Calculated properties

the reaction H2O* → OH* + H* on Ru(0001) precovered with 1.3 PhEt per nm², 1.59 nm² cell, PhEt: ethylbenzene | harmonic transition-state theory on r2SCAN+rVV10//rev-vdW-DF2 (remark: the same calculation in rev-vdW-DF2 missed its lab check on clean surfaces' barriers; any barrier to entering the layer is left out) | log₁₀ of the reaction probability per gas-surface collision at 300 °C, without blocking by the layer -1.3
MoOCl4* → MoOCl3* + Cl* on Mo(110) precovered with 5.3 Cl/nm², surface cell area 1.12 nm² | harmonic transition-state theory on rev-vdW-DF2 (remark: this method missed its lab check on clean surfaces' barriers; the layer rearranges into a higher form than its reference, and a lower one may exist) | log₁₀ of the reaction probability per gas-surface collision at 300 °C, without blocking by the layer 0.0
the reaction Si2H6* → SiH3SiH2* + H* on Rh(111) precovered with 4.0 Cl per nm², 1.01 nm² cell | harmonic transition-state theory on RPBE//rev-vdW-DF2 (remark: any barrier to entering the layer is left out; the saddle is mainly another motion than the bond's breaking) | log₁₀ of the reaction probability per gas-surface collision at 300 °C, without blocking by the layer -7.2